Computed values

compound & symmetry & case & theory & result \\
\hline
Sc2AlSi2 & P4/mbm & - & DFT (PBEsol) & bulk modulus 108 GPa \\
Sc5S7 & C2/m & Se_S defect (site 4 of 4), 1 in 21 & MACE-MPA-0 (machine-learned potential) & substitutional energy 0.49 eV \\